DFT results

When neutral V_Zr (11-fold site) in Zr2Ge (P31m) (in the germanium-rich limit, using a cell of 27 atoms) is calculated with r2SCAN+rVV10, the energy of formation is 2.5 eV. When neutral Ba_i in BaBiSe3 (P-1) (30 atoms per supercell, pure elements as reference) is calculated with SCAN+rVV10 (remark: doubtful: it includes the strain energy of another functional's geometry), the energy of formation is -1.6 eV. We ran PET-OMat-S+D3(BJ) (machine-learned potential) on neutral V_I in Zr2IBr5 (Amm2) (32 atoms per supercell, pure elements as reference) and found that its energy of formation is 3.3 eV. We ran HSE06 on a neutral Ag vacancy in Cs2AgAs (Cmcm) (32-atom cell, from the pure elements) (remark: doubtful: it includes the strain energy of another functional's geometry) and found that its energy of formation is 1.5 eV. We ran SevenNet-0 (machine-learned potential) on neutral V_Ti (4-fold site) in Ti6GeSi2 (P31m) (54 atoms per supercell, pure elements as reference) and found that its energy of formation is 1.6 eV. We ran OFR2 on neutral Ti_i in ZnTiNb2O8 (P2) (24 atoms per supercell, pure elements as reference) (remark: doubtful: it includes the strain energy of another functional's geometry) and found that its energy of formation is -0.7 eV. When neutral V_S (site 6 of 6) in Mo3SnS6Se2 (P3m1) (36 atoms per supercell, pure elements as reference) is calculated with r2SCAN+rVV10, the energy of formation is 3.6 eV. We ran LDA on neutral Si_Ge (site 4 of 8) in SiGe (R3m) (in the silicon-rich limit, using a cell of 48 atoms) (remark: doubtful: it includes the strain energy of another functional's geometry) and found that its energy of formation is 0.0 eV. We ran PET-OMat-S (machine-learned potential) on neutral V_Al (next to 6 Al, 2 Cu and 4 Mo) in Mo4NiCuAl10 (Pmmm) (32 atoms per supercell, pure elements as reference) and found that its energy of formation is 2.5 eV. When neutral V_O in Sr3Ta4O12 (Im-3) (38 atoms per supercell, pure elements as reference) is calculated with GGA-PBEsol, the energy of formation is 6.7 eV. When neutral In_i in In7AlAs5Sb3 (Pm) (32 atoms per supercell, pure elements as reference) is calculated with MACE-MPA-0 (machine-learned potential), the energy of formation is 2.1 eV. When neutral S_i in CuBiHfS4 (Imma) (28 atoms per supercell, pure elements as reference) is calculated with PET-OMat-S (machine-learned potential), the energy of formation is 1.3 eV. We ran LDA on neutral Mg_Pd in MgPdCuO4 (Imma) (28 atoms per supercell, pure elements as reference) (remark: doubtful: it includes the strain energy of another functional's geometry) and found that its energy of formation is -3.8 eV. When neutral Nb_Rh in Nb2RhCo2 (P4/mbm) (30 atoms per supercell, pure elements as reference) is calculated with TM (remark: doubtful: it includes the strain energy of another functional's geometry), the energy of formation is 0.8 eV. When a neutral Al vacancy (site 4 of 5) in GaAl5P2As4 (P3m1) (48-atom cell, from the pure elements) is calculated with PBEsol+D3 (remark: doubtful: it includes the strain energy of another functional's geometry), the energy of formation is 4.7 eV. We ran r2SCAN+D3(BJ) on neutral V_In in zinc-blende indium monophosphide (in the indium-rich limit, using a cell of 32 atoms) (remark: doubtful: it includes the strain energy of another functional's geometry) and found that its energy of formation is 5.0 eV.